Relaxed structures from a DFT study of these cases:
- an O vacancy with added 2 H near the interface of orthorhombic Hf0.5Zr0.5O2(100) on amorphous Al2O3
- an O vacancy near the interface of orthorhombic Hf0.5Zr0.5O2(100) on amorphous Al2O3

They can include metastable forms and reference structures, such as a clean host or a free molecule. Learned potentials proposed many of the starting structures, and made any amorphous part.

A periodic cell (Al54H2Hf25O180Zr25), relaxed in r2SCAN:
286
Lattice="11.3069 0 0 0.0483 11.343 0 0 0 24.4208" pbc="T T T"
O 6.189 1.595 0.092
O 7.098 3.97 0.071
O 3.615 8.188 0.102
O 7.517 8.691 0.1
O 4.478 10.773 0.082
O 1.394 3.41 0.17
O 4.68 4.48 0.209
O 8.614 6.126 0.16
O 10.067 10.089 0.373
O 8.926 2.176 0.455
O 11.118 6.456 0.507
O 1.795 10.994 0.519
Zr 6.402 11.105 0.946
Zr 4.13 6.391 1.047
Zr 1.896 1.648 1.146
Zr 8.851 4.268 1.156
Zr 11.079 8.326 1.228
Hf 1.063 5.071 1.419
Hf 9.849 0.626 1.545
Hf 5.528 3.048 1.458
Hf 7.532 7.225 1.503
Hf 3.234 9.738 1.452
O 3.773 1.824 1.799
O 8.15 10.949 1.954
O 10.639 4.024 2.056
O 1.529 8.602 2.054
O 5.913 6.172 2.22
O 9.421 7.933 2.415
O 0.39 1.146 2.497
O 2.777 5.647 2.523
O 5.066 10.222 2.463
O 7.292 3.419 2.57
O 6.047 1.221 2.697
O 3.845 8.005 2.718
O 1.612 3.402 2.785
O 8.351 5.682 2.795
O 10.549 10.29 2.848
O 0.345 6.406 3.091
O 7.07 8.547 3.104
O 2.619 10.949 3.11
O 9.362 1.769 3.204
O 4.854 3.946 3.213
Zr 4.326 0.653 3.72
Zr 8.781 9.675 3.71
Zr 11.123 2.899 3.786
Zr 2.085 7.443 3.784
Zr 6.567 5.143 3.87
Hf 7.53 1.854 4.081
Hf 3.051 4.095 4.113
Hf 9.854 6.389 4.084
Hf 5.298 8.666 4.081
Hf 0.78 10.909 4.097
O 3.145 2.029 4.621
O 0.89 8.868 4.626
O 7.677 11.122 4.616
O 9.97 4.349 4.656
O 5.408 6.627 4.692
O 0.109 1.286 5.135
O 2.377 5.833 5.125
O 9.175 8.113 5.093
O 4.658 10.4 5.113
O 6.906 3.547 5.195
O 5.765 1.32 5.364
O 1.28 3.553 5.402
O 8.063 5.854 5.395
O 3.508 8.147 5.353
O 10.321 10.388 5.421
O 8.8 2.03 5.832
O 4.312 4.3 5.839
O 11.096 6.576 5.809
O 6.573 8.854 5.822
O 2.058 11.092 5.828
Zr 1.922 1.788 6.412
Zr 8.711 4.099 6.42
Zr 4.187 6.393 6.405
Zr 10.952 8.65 6.397
Zr 6.461 10.917 6.395
Hf 9.942 0.621 6.734
Hf 5.455 2.89 6.745
Hf 0.928 5.138 6.714
Hf 7.698 7.438 6.747
Hf 3.244 9.707 6.742
O 3.759 1.718 7.296
O 10.549 3.971 7.294
O 6.046 6.242 7.251
O 1.488 8.619 7.267
O 8.269 10.815 7.305
O 0.422 1.111 7.748
O 2.7 5.655 7.707
O 7.226 3.426 7.782
O 9.471 7.961 7.769
O 5.003 10.243 7.794
O 3.885 7.968 7.948
O 6.134 1.166 8.026
O 8.413 5.676 8.016
O 10.58 10.226 8.027
O 1.584 3.388 8.053
O 0.306 6.264 8.427
O 9.362 1.775 8.491
O 4.864 3.972 8.496
O 7.106 8.497 8.542
O 2.649 10.798 8.51
Zr 2.062 7.378 8.929
Zr 4.384 0.562 9.04
Zr 6.564 5.174 9.027
Zr 11.089 2.869 9.052
Zr 8.774 9.711 9.084
Hf 9.848 6.411 9.344
Hf 0.784 10.796 9.294
Hf 7.555 1.893 9.405
Hf 3.067 3.989 9.396
Hf 5.269 8.533 9.551
O 5.26 6.523 9.831
O 0.732 8.776 9.828
O 3.167 1.943 9.933
O 10.05 4.394 10.004
O 7.698 11.203 9.978
O 2.297 5.685 10.241
O 0.125 1.183 10.323
O 6.983 3.622 10.377
O 9.298 8.133 10.437
O 3.104 8.114 10.524
O 8.031 5.934 10.585
O 4.707 10.362 10.582
O 5.727 1.373 10.702
O 1.272 3.422 10.723
O 10.293 10.436 10.685
O 6.827 8.883 11.14
O 8.862 2.091 11.151
O 4.32 4.244 11.213
O 11.033 6.623 11.247
O 1.999 10.843 11.195
Zr 1.889 1.485 11.518
Zr 3.941 6.422 11.536
Zr 11.09 8.738 11.616
Zr 8.62 4.203 11.663
Zr 6.544 10.89 11.72
Hf 0.789 5.044 11.852
Hf 7.97 7.467 11.967
Hf 10.023 0.722 12.055
Hf 3.462 9.447 12.087
Hf 5.3 2.776 12.19
O 5.966 6.617 12.366
O 10.43 4.134 12.662
O 2.241 6.011 12.73
O 8.478 10.799 12.671
O 3.413 1.968 12.755
H 6.198 5.809 12.85
O 0.4 1.634 12.931
O 1.432 8.583 12.865
O 7.066 3.458 12.989
O 6.126 0.924 13.207
O 8.32 5.775 13.17
O 9.555 8.201 13.237
O 5.338 9.735 13.305
O 10.958 10.39 13.317
O 3.805 7.693 13.418
H 7.262 8.094 13.752
O 9.431 1.996 13.87
Al 10.974 2.985 13.939
O 1.353 3.902 13.874
Al 5.597 7.833 13.859
O 2.943 10.44 13.877
Al 9.306 9.908 14.026
O 4.405 3.813 14.107
Al 2.068 7.175 14.092
Al 2.876 2.928 14.153
Al 1.265 9.939 14.226
Al 7.919 2.732 14.342
O 0.28 6.411 14.565
Al 6.524 0.241 14.788
Al 7.705 5.708 14.832
O 5.947 6.045 14.765
Al 10.155 7.4 14.813
Al 4.292 9.958 14.995
Al 4.465 5.165 15.193
O 7.986 10.487 15.18
O 2.759 5.816 15.344
O 1.667 8.45 15.334
O 8.136 4.111 15.449
Al 0.971 4.961 15.415
O 7.093 1.735 15.466
O 5.341 8.478 15.499
O 10.208 9.067 15.498
O 2.337 2.201 15.567
O 10.83 3.842 15.601
O 0.867 11.01 15.668
O 8.876 6.664 15.766
O 5.2 11.281 15.806
Al 1.692 0.976 16.525
O 3.328 9.944 16.523
Al 9.414 3.923 16.7
Al 11.164 9.99 16.675
O 4.46 4.871 16.943
Al 8.318 10.248 16.921
Al 6.152 8.126 17.029
Al 2.316 8.645 16.98
Al 7.368 1.931 17.165
O 1.198 5.21 17.239
O 9.114 2.277 17.326
O 6.676 6.423 17.421
O 7.885 8.613 17.356
Al 2.949 5.642 17.5
O 9.893 10.87 17.471
Al 4.413 11.015 17.479
O 7.356 0.226 17.703
Al 8.587 6.878 17.706
O 2.846 0.667 17.837
O 0.492 1.382 17.783
O 6.482 3.191 17.829
O 3.161 7.361 17.786
Al 5.96 4.819 17.896
O 0.847 9.185 17.883
O 5.378 9.405 17.945
O 9.059 5.072 17.992
O 10.377 7.172 18.249
Al 10.133 1.152 18.29
Al 0.24 5.852 18.595
O 5.124 0.333 18.972
Al 1.69 1.092 19.175
O 3.155 5.334 19.315
Al 0.096 8.329 19.326
Al 6.94 0.095 19.424
O 1.257 6.983 19.495
Al 5.041 9.197 19.627
O 5.897 4.908 19.662
O 8.019 6.8 19.706
O 10.238 2.136 19.805
O 1.716 2.843 19.762
O 10.891 4.75 19.802
Al 3.098 7.226 19.778
O 8.847 0.191 19.945
O 5.036 7.459 19.872
O 3.264 9.188 19.856
Al 9.081 5.131 19.972
O 0.564 11.194 19.988
O 9.863 8.9 20.141
O 6.857 1.617 20.34
O 4.487 2.828 20.344
O 8.145 3.703 20.315
Al 3.092 3.876 20.263
Al 6.344 6.429 20.335
O 6.452 10.03 20.348
Al 4.487 1.073 20.428
Al 0.127 3.215 20.43
O 2.81 0.531 20.488
Al 6.308 3.363 20.5
Al 8.634 1.984 20.633
Al 2.088 10.238 20.744
Al 10.286 10.591 20.659
O 0.854 8.938 20.979
Al 8.93 7.704 21.148
O 9.328 5.996 21.576
O 3.063 7.17 21.805
O 2.542 4.304 21.946
O 5.025 0.302 21.958
O 7.753 8.708 22.032
O 0.24 2.778 22.138
O 6.44 6.241 22.074
Al 6.341 10.308 22.101
O 6.27 3.501 22.301
O 8.763 2.054 22.395
O 0.476 6.36 22.439
Al 0.285 8.118 22.418
O 2.796 10.107 22.417
O 10.303 10.581 22.407
O 5.309 8.899 22.536
Al 2.137 5.91 22.644
Al 3.608 8.563 22.798
Al 1.816 2.994 22.93
O 9.877 7.997 22.901
Al 3.658 0.153 23.095
Al 6.596 7.776 23.102
Al 10.062 6.005 23.302
O 2.741 1.605 23.386
Al 7.342 2.478 23.441
Al 10.196 2.479 23.415
Al 6.052 4.971 23.406
Al 8.845 9.591 23.408
O 7.446 10.884 23.379
O 10.027 4.229 23.778
O 0.816 8.95 23.837
Al 0.244 10.691 23.825
O 11.131 1.113 24.245
O 5.907 6.686 24.321
O 2.405 5.843 24.376

A periodic cell (Al54H2Hf25O180Zr25), relaxed in r2SCAN:
286
Lattice="11.3069 0 0 0.0483 11.343 0 0 0 24.4208" pbc="T T T"
O 6.194 1.595 0.092
O 7.108 3.969 0.061
O 3.618 8.186 0.104
O 7.523 8.69 0.099
O 4.488 10.768 0.086
O 1.398 3.409 0.167
O 4.688 4.48 0.211
O 8.622 6.124 0.157
O 10.073 10.084 0.373
O 8.943 2.173 0.462
O 11.127 6.457 0.509
O 1.81 10.99 0.517
Zr 4.144 6.393 1.049
Zr 6.414 11.108 0.951
Zr 1.908 1.649 1.144
Zr 8.861 4.264 1.154
Zr 11.094 8.325 1.234
Hf 1.076 5.074 1.417
Hf 9.865 0.625 1.545
Hf 5.538 3.051 1.459
Hf 7.55 7.226 1.503
Hf 3.251 9.736 1.46
O 3.784 1.822 1.801
O 10.655 4.027 2.048
O 8.164 10.952 1.958
O 1.55 8.598 2.051
O 5.935 6.167 2.211
O 9.441 7.934 2.422
O 0.406 1.147 2.494
O 2.793 5.649 2.522
O 5.085 10.226 2.47
O 7.308 3.42 2.562
O 6.061 1.225 2.699
O 3.871 8.008 2.717
O 1.628 3.403 2.781
O 8.373 5.683 2.789
O 10.57 10.29 2.848
O 0.367 6.41 3.093
O 7.096 8.55 3.102
O 2.639 10.948 3.119
O 9.381 1.773 3.2
O 4.868 3.946 3.209
Zr 4.344 0.658 3.725
Zr 8.799 9.688 3.72
Zr 11.136 2.91 3.78
Zr 2.114 7.442 3.781
Zr 6.593 5.139 3.864
Hf 7.551 1.858 4.081
Hf 3.066 4.099 4.112
Hf 9.876 6.395 4.082
Hf 5.332 8.671 4.086
Hf 0.798 10.918 4.101
O 3.155 2.031 4.63
O 9.982 4.354 4.64
O 0.933 8.88 4.624
O 7.695 11.137 4.623
O 5.44 6.623 4.676
O 0.139 1.302 5.133
O 2.402 5.84 5.123
O 9.209 8.126 5.101
O 4.68 10.407 5.124
O 6.92 3.547 5.189
O 3.562 8.124 5.347
O 5.769 1.327 5.366
O 1.286 3.586 5.399
O 8.091 5.859 5.382
O 10.351 10.403 5.412
O 8.836 2.045 5.816
O 4.323 4.292 5.835
O 11.105 6.583 5.817
O 6.612 8.872 5.81
O 2.065 11.091 5.861
Zr 1.918 1.828 6.405
Zr 8.737 4.106 6.414
Zr 4.236 6.368 6.397
Zr 11.009 8.674 6.405
Zr 6.483 10.945 6.425
Hf 9.977 0.637 6.737
Hf 0.961 5.185 6.723
Hf 7.769 7.464 6.716
Hf 3.268 9.681 6.707
Hf 5.49 2.88 6.765
O 6.099 6.29 7.221
O 1.55 8.488 7.217
O 10.584 4.016 7.285
O 8.321 10.835 7.299
O 3.72 1.724 7.358
O 7.243 3.455 7.748
O 2.726 5.701 7.711
O 0.443 1.162 7.751
O 9.54 7.982 7.78
O 5.052 10.218 7.819
O 6.118 1.189 8.011
O 1.645 3.428 8.048
O 8.463 5.707 8.005
O 3.941 7.954 7.966
O 10.694 10.253 8.018
O 4.891 4.087 8.443
O 9.377 1.815 8.467
O 0.368 6.286 8.493
O 7.173 8.532 8.475
O 2.69 10.538 8.512
Zr 11.106 2.909 9.026
Zr 6.596 5.229 9
Zr 2.144 7.428 8.966
Zr 4.136 0.579 9.082
Zr 8.904 9.747 9.062
Hf 7.542 1.873 9.38
Hf 3.12 4.097 9.361
Hf 9.875 6.426 9.359
Hf 5.365 8.656 9.388
Hf 0.903 10.942 9.37
O 5.354 6.619 9.823
O 0.892 8.773 9.884
O 10.072 4.42 10.019
O 7.786 11.182 9.96
O 3.619 2.261 10.211
O 6.987 3.641 10.305
O 2.42 5.79 10.254
O 0.017 1.288 10.378
O 8.027 5.951 10.55
O 9.308 8.162 10.469
O 1.328 3.499 10.645
O 4.672 10.406 10.611
O 10.365 10.464 10.643
O 5.885 1.331 10.732
O 3.478 8.136 10.666
O 6.739 8.932 11.014
O 8.821 2.095 11.165
Zr 1.938 1.579 11.332
O 4.4 4.403 11.282
O 11.046 6.626 11.327
O 1.87 10.769 11.371
Zr 8.55 4.187 11.649
Zr 11.158 8.828 11.582
Zr 4.031 6.353 11.656
Zr 6.563 10.912 11.696
Hf 0.779 5.003 11.886
Hf 7.787 7.454 11.915
Hf 10.048 0.763 12.017
Hf 5.222 2.728 12.097
Hf 3.374 9.585 12.152
O 5.872 6.914 12.341
O 8.488 10.673 12.645
O 10.402 4.131 12.669
O 2.26 5.989 12.738
H 10.156 7.036 12.656
O 3.426 1.871 12.767
O 0.384 1.62 12.899
O 7.02 3.398 12.93
O 1.437 8.566 12.898
O 8.237 5.757 13.096
O 6.149 0.902 13.223
O 9.771 7.825 13.165
O 5.254 9.744 13.274
O 10.909 10.334 13.336
O 3.772 7.718 13.485
O 1.341 3.88 13.839
H 7.349 8.174 13.771
O 9.395 1.948 13.87
Al 10.954 2.941 13.918
Al 5.583 7.797 13.894
O 2.889 10.441 13.962
Al 2.847 2.851 14.125
O 4.351 3.777 14.104
Al 2.065 7.153 14.118
Al 9.273 10.063 14.111
Al 7.861 2.698 14.297
Al 1.215 9.919 14.258
O 0.291 6.353 14.607
Al 6.461 0.281 14.823
Al 7.652 5.684 14.755
O 5.906 6.062 14.775
Al 10.19 7.346 14.926
Al 4.275 9.932 15.016
Al 4.455 5.123 15.183
O 7.954 10.568 15.226
O 8.118 4.096 15.39
Al 0.983 4.888 15.421
O 2.751 5.794 15.363
O 1.58 8.428 15.367
O 7.02 1.777 15.487
O 5.384 8.515 15.505
O 10.127 9.061 15.464
O 2.256 2.213 15.571
O 10.82 3.797 15.587
O 8.832 6.623 15.75
O 0.802 10.996 15.683
O 5.142 11.285 15.823
Al 1.636 0.973 16.526
O 3.308 9.896 16.541
Al 9.384 3.912 16.659
Al 11.111 9.965 16.686
O 4.449 4.844 16.942
Al 6.139 8.118 17.046
Al 2.273 8.623 16.998
Al 8.259 10.258 16.963
Al 7.338 1.946 17.177
O 1.187 5.169 17.243
O 9.085 2.271 17.315
O 6.648 6.421 17.449
O 7.873 8.603 17.354
Al 2.937 5.622 17.485
O 9.85 10.856 17.476
Al 4.37 10.998 17.494
O 7.313 0.243 17.723
Al 8.553 6.848 17.701
O 2.8 0.644 17.827
O 0.451 1.372 17.792
O 3.138 7.342 17.784
O 6.464 3.191 17.883
Al 5.933 4.817 17.912
O 0.804 9.176 17.89
O 9.038 5.05 17.973
O 5.37 9.404 17.955
O 10.361 7.157 18.212
Al 10.092 1.149 18.296
Al 0.221 5.832 18.58
O 5.083 0.321 18.988
Al 1.657 1.08 19.176
O 3.14 5.325 19.309
Al 0.071 8.31 19.329
Al 6.903 0.1 19.44
O 1.233 6.966 19.485
Al 5.022 9.197 19.636
O 5.867 4.911 19.678
O 8.012 6.784 19.703
O 10.214 2.134 19.809
O 1.696 2.836 19.755
O 10.869 4.742 19.795
Al 3.081 7.212 19.771
O 3.24 9.181 19.845
O 8.829 0.187 19.94
O 5.02 7.458 19.875
Al 9.063 5.119 19.971
O 0.541 11.18 19.989
O 9.844 8.887 20.133
O 4.465 2.819 20.343
O 8.123 3.697 20.315
Al 3.073 3.869 20.258
Al 6.332 6.43 20.337
Al 4.453 1.068 20.442
O 6.836 1.61 20.36
Al 0.109 3.21 20.428
O 6.434 10.027 20.356
O 2.779 0.524 20.489
Al 6.286 3.359 20.493
Al 8.614 1.981 20.639
Al 2.068 10.226 20.744
Al 10.264 10.58 20.656
O 0.839 8.921 20.976
Al 8.922 7.691 21.155
O 9.322 5.984 21.575
O 3.052 7.164 21.801
O 2.531 4.296 21.942
O 5.004 0.295 21.964
O 7.749 8.705 22.03
O 0.231 2.769 22.135
O 6.441 6.243 22.073
Al 6.326 10.308 22.109
O 6.253 3.502 22.297
O 8.753 2.052 22.398
O 0.473 6.347 22.44
Al 0.283 8.105 22.42
O 2.788 10.096 22.414
O 10.291 10.573 22.404
O 5.302 8.893 22.536
Al 2.135 5.901 22.645
Al 3.601 8.553 22.799
Al 1.807 2.986 22.926
O 9.874 7.988 22.894
Al 3.644 0.14 23.108
Al 6.595 7.777 23.103
Al 10.062 5.998 23.301
O 2.737 1.6 23.384
Al 7.327 2.482 23.429
Al 10.191 2.472 23.417
Al 6.053 4.972 23.404
Al 8.846 9.588 23.407
O 7.441 10.881 23.378
O 10.031 4.223 23.775
O 0.816 8.944 23.833
Al 0.246 10.684 23.822
O 11.139 1.104 24.237
O 5.911 6.686 24.318
O 2.415 5.841 24.374

A periodic cell (Al54H2Hf25O180Zr25, charge +1, net moment 1 μB), relaxed in r2SCAN:
286
Lattice="11.3069 0 0 0.0483 11.343 0 0 0 24.4208" pbc="T T T"
O 6.196 1.591 0.094
O 7.101 3.966 0.069
O 3.618 8.188 0.103
O 7.509 8.702 0.107
O 4.482 10.774 0.086
O 1.395 3.41 0.173
O 4.684 4.479 0.213
O 8.615 6.128 0.157
O 10.069 10.094 0.372
O 8.938 2.176 0.461
O 11.12 6.457 0.512
O 1.798 10.992 0.526
Zr 6.412 11.094 0.935
Zr 4.133 6.388 1.043
Zr 1.9 1.646 1.143
Zr 8.856 4.268 1.148
Zr 11.084 8.331 1.222
Hf 1.066 5.071 1.414
Hf 9.856 0.626 1.541
Hf 5.532 3.043 1.455
Hf 7.533 7.224 1.498
Hf 3.238 9.735 1.45
O 3.777 1.82 1.807
O 8.157 10.949 1.961
O 10.641 4.028 2.063
O 1.534 8.598 2.057
O 5.915 6.174 2.223
O 9.427 7.93 2.414
O 0.395 1.143 2.498
O 2.782 5.644 2.523
O 5.071 10.217 2.467
O 7.296 3.416 2.569
O 6.054 1.217 2.7
O 3.85 8.002 2.722
O 1.616 3.398 2.786
O 8.355 5.679 2.793
O 10.561 10.28 2.846
O 0.353 6.401 3.1
O 7.077 8.544 3.108
O 2.626 10.943 3.118
O 9.37 1.765 3.209
O 4.86 3.941 3.216
Zr 4.333 0.65 3.713
Zr 8.788 9.671 3.7
Zr 11.127 2.898 3.78
Zr 2.093 7.436 3.778
Zr 6.572 5.137 3.86
Hf 7.535 1.852 4.072
Hf 3.054 4.091 4.107
Hf 9.86 6.383 4.072
Hf 5.304 8.663 4.077
Hf 0.786 10.906 4.09
O 3.152 2.025 4.628
O 0.906 8.865 4.635
O 7.686 11.119 4.622
O 9.976 4.347 4.662
O 5.417 6.622 4.696
O 0.121 1.283 5.137
O 2.386 5.828 5.125
O 9.186 8.107 5.093
O 4.666 10.397 5.123
O 6.913 3.542 5.196
O 5.774 1.315 5.367
O 1.283 3.554 5.405
O 8.068 5.848 5.393
O 3.519 8.139 5.363
O 10.33 10.384 5.42
O 8.813 2.03 5.834
O 4.317 4.295 5.845
O 11.1 6.575 5.814
O 6.587 8.852 5.822
O 2.061 11.086 5.838
Zr 1.931 1.789 6.403
Zr 8.717 4.094 6.413
Zr 4.196 6.38 6.396
Zr 10.972 8.644 6.384
Zr 6.479 10.912 6.382
Hf 9.961 0.625 6.719
Hf 5.467 2.884 6.738
Hf 0.934 5.142 6.711
Hf 7.723 7.431 6.723
Hf 3.249 9.704 6.733
O 3.766 1.711 7.306
O 10.552 3.977 7.306
O 6.053 6.258 7.261
O 1.506 8.601 7.28
O 8.291 10.82 7.304
O 2.698 5.665 7.708
O 0.433 1.114 7.754
O 7.23 3.421 7.783
O 9.484 7.965 7.771
O 5.024 10.215 7.809
O 6.135 1.155 8.027
O 8.418 5.676 8.017
O 3.893 7.961 7.967
O 10.619 10.218 8.021
O 1.588 3.387 8.05
O 0.319 6.277 8.444
O 9.369 1.766 8.496
O 4.868 3.982 8.495
O 7.128 8.515 8.518
O 2.665 10.791 8.517
Zr 2.075 7.385 8.948
Zr 4.383 0.567 9.04
Zr 11.088 2.87 9.047
Zr 6.569 5.177 9.023
Zr 8.824 9.729 9.058
Hf 9.848 6.413 9.342
Hf 0.801 10.809 9.295
Hf 7.558 1.881 9.4
Hf 3.067 3.986 9.373
Hf 5.322 8.564 9.447
O 5.288 6.555 9.841
O 3.171 1.948 9.936
O 0.789 8.782 9.869
O 10.064 4.399 10.021
O 7.693 11.174 9.975
O 2.324 5.693 10.233
O 0.138 1.185 10.327
O 6.983 3.613 10.373
O 9.273 8.146 10.438
O 8.033 5.929 10.582
O 3.23 8.105 10.56
O 4.722 10.327 10.562
O 5.724 1.357 10.706
O 1.274 3.436 10.722
O 10.309 10.436 10.668
O 8.86 2.081 11.149
O 6.736 8.832 11.145
O 4.319 4.238 11.219
O 11.022 6.632 11.248
O 2.03 10.865 11.208
Zr 1.886 1.515 11.527
Zr 3.93 6.349 11.551
Zr 11.07 8.738 11.625
Zr 8.607 4.197 11.662
Zr 6.54 10.873 11.715
Hf 0.749 5.034 11.858
Hf 7.949 7.46 11.963
Hf 10.019 0.718 12.057
Hf 3.424 9.494 12.107
Hf 5.304 2.756 12.201
O 5.946 6.595 12.369
O 10.409 4.127 12.68
O 2.22 6.008 12.71
O 8.472 10.771 12.652
O 3.414 1.962 12.766
O 0.394 1.631 12.931
H 6.183 5.8 12.87
O 1.437 8.594 12.85
O 7.067 3.439 12.991
O 6.118 0.905 13.205
O 8.292 5.773 13.166
O 9.538 8.192 13.236
O 5.282 9.727 13.273
O 10.946 10.382 13.307
O 3.804 7.683 13.383
H 7.234 8.109 13.737
O 9.43 1.975 13.872
O 1.346 3.901 13.861
Al 5.581 7.814 13.874
O 2.914 10.449 13.884
Al 10.97 2.975 13.953
Al 9.292 9.9 14.028
O 4.403 3.813 14.105
Al 2.064 7.167 14.085
Al 2.871 2.93 14.16
Al 1.239 9.934 14.242
Al 7.929 2.731 14.349
O 0.275 6.408 14.55
Al 6.517 0.253 14.8
Al 7.7 5.706 14.84
O 5.937 6.048 14.768
Al 10.151 7.397 14.816
Al 4.272 9.964 15.004
Al 4.455 5.162 15.201
O 7.974 10.488 15.174
O 2.752 5.816 15.316
O 1.672 8.445 15.323
O 8.146 4.111 15.447
Al 0.97 4.962 15.414
O 7.083 1.746 15.467
O 5.323 8.487 15.495
O 10.213 9.068 15.486
O 2.31 2.206 15.566
O 10.832 3.837 15.605
O 0.85 11.013 15.669
O 8.868 6.67 15.763
O 5.183 11.287 15.799
Al 1.672 0.981 16.532
O 3.31 9.952 16.525
Al 9.416 3.919 16.711
Al 11.147 9.996 16.682
O 4.443 4.873 16.947
Al 8.298 10.252 16.923
Al 6.136 8.128 17.032
Al 2.307 8.645 16.98
Al 7.361 1.939 17.169
O 1.197 5.222 17.235
O 9.105 2.276 17.335
O 7.87 8.614 17.349
O 6.665 6.424 17.415
Al 2.943 5.644 17.525
O 9.872 10.868 17.467
Al 4.398 11.023 17.484
O 7.335 0.231 17.696
Al 8.578 6.883 17.712
O 2.835 0.678 17.837
O 0.472 1.375 17.79
O 6.471 3.2 17.823
O 3.163 7.365 17.78
Al 5.947 4.825 17.9
O 0.839 9.188 17.877
O 5.365 9.413 17.939
O 9.058 5.077 17.991
O 10.37 7.181 18.244
Al 10.113 1.142 18.314
Al 0.232 5.861 18.592
O 5.113 0.333 18.978
Al 1.678 1.099 19.178
O 3.152 5.343 19.327
Al 0.09 8.336 19.326
Al 6.933 0.104 19.421
O 1.255 6.991 19.487
Al 5.039 9.208 19.626
O 5.888 4.914 19.663
O 8.014 6.804 19.702
O 10.237 2.154 19.813
O 1.713 2.852 19.758
O 10.888 4.762 19.802
Al 3.095 7.238 19.786
O 8.859 0.207 19.918
O 5.034 7.469 19.87
O 3.26 9.196 19.856
Al 9.078 5.137 19.974
O 0.557 11.197 19.988
O 9.857 8.906 20.141
O 6.86 1.622 20.337
O 4.485 2.83 20.343
O 8.137 3.714 20.316
Al 3.091 3.879 20.268
Al 6.339 6.435 20.336
O 6.458 10.034 20.343
Al 4.476 1.077 20.431
Al 0.128 3.229 20.434
O 2.8 0.539 20.492
Al 6.303 3.368 20.499
Al 8.634 1.999 20.632
Al 2.083 10.243 20.746
Al 10.282 10.595 20.659
O 0.851 8.941 20.979
Al 8.926 7.709 21.148
O 9.324 6.002 21.576
O 3.059 7.175 21.805
O 2.544 4.305 21.95
O 5.024 0.303 21.956
O 7.751 8.712 22.036
O 0.243 2.782 22.14
O 6.436 6.245 22.075
Al 6.342 10.309 22.096
O 6.265 3.502 22.301
O 8.762 2.058 22.396
O 0.474 6.361 22.44
Al 0.284 8.12 22.417
O 2.793 10.112 22.42
O 10.296 10.585 22.406
O 5.307 8.903 22.535
Al 2.136 5.912 22.643
Al 3.605 8.567 22.797
Al 1.818 2.995 22.932
O 9.876 8.001 22.905
Al 3.661 0.154 23.097
Al 6.591 7.78 23.103
Al 10.063 6.009 23.299
O 2.744 1.606 23.394
Al 7.336 2.477 23.433
Al 10.199 2.48 23.413
Al 6.054 4.971 23.404
Al 8.847 9.595 23.406
O 7.446 10.888 23.376
O 10.031 4.231 23.779
O 0.817 8.952 23.835
Al 0.247 10.693 23.821
O 11.139 1.113 24.242
O 5.912 6.687 24.324
O 2.407 5.844 24.375
